Q: What does r2SCAN give for NbRu3 (I4/mmm)?
A: The a is 3.856 Å and the lattice constant c is 7.831 Å.

Task: estimate the r2SCAN result for Zr2Si (dizirconium silicide) (I4/mcm, tetragonal).
Answer: a 6.632 Å and lattice constant c 5.291 Å
Measurements on it find a = 6.568 Å (CuAl2 type).

Q: What does r2SCAN give for rock-salt lanthanum mononitride (Fm-3m, cubic)?
A: The a is 5.305 Å, the density ρ is 6.802 g/cm3, the avg. NN distance rNN is 2.653 Å and the average distance d_avg from La to the 6 nearest atoms is 2.653 Å.
Measurements on it find a = 5.3 Å (NaCl type) and a density of 6.73 g/cm³.

Task: estimate the r2SCAN result for Ti3GaC (R-3m, rhombohedral).
Answer: a 5.864 Å and lattice constant c 7.180 Å

Task: estimate the r2SCAN result for Sc substituting for La (3-fold site) in LaB2C (R-3m) (1 in 6).
Answer: a 6.666 Å, lattice constant c 11.68 Å, average distance from the impurity site to the 3 nearest atoms 2.343 Å and volumetric strain based on volume per atom -3.704 %

Task: estimate the r²SCAN+D3(BJ) result for substitutional Bi on the Se site (site 3 of 4) in TaMo3Se8 (P-6m2, hexagonal) (3.12% Bi).
Answer: a 3.345 Å, lattice constant c 26.04 Å, average distance from the impurity site to the 3 nearest atoms 2.878 Å and volumetric strain based on volume per atom 0.708 %

Q: What does r2SCAN give for SrMg9Y2 (R-3m, rhombohedral)?
A: The a is 6.132 Å and the lattice constant c is 29.68 Å.

Q: What does r²SCAN+D3(BJ) give for TiSnTaSe6 (P3m1, trigonal)?
A: The a is 3.625 Å and the lattice constant c is 18.50 Å.